Calculations on the anti-K2NiF4-type Ca4Bi2O (1 1 0) surface (terminated by half a layer of Ca over Ca2Bi2O, from the bulk band edges) with r2SCAN+rVV10 yield an ionization potential of 2.65 eV.